Formula & Symmetry & System & Theory & Distance from the Ta atom to its nearest neighbour, Te (charge 0) [Å] & Displacement of the Ta atom from the lattice site (charge 0) [Å] & Distance from the Ta atom to its nearest neighbour, Te (charge -1) [Å] & Displacement of the Ta atom from the lattice site (charge -1) [Å] \\
\hline
Mg3CdTe4 & P-43m & Mg-site Ta, chemically ordered alloy & r²SCAN+rVV10 & 2.79 & 0.07 & 2.81 & 0.33 \\